Formula	Symmetry	Functional	Remark	Excess enthalpy over a mechanical mixture of F-43m ZrNiBi and F-43m ZrCoBi [meV atom⁻¹]
Bi4CoNi3Zr4	P-43m, #215	DFT-PBEsol	doubtful	-3.508